Crystal; Symmetry; Method; Unit-cell edge length a [angstrom]; c-axis length [angstrom]
CaPtAs; P-6m2; r2SCAN meta-GGA; 4.201; 12.66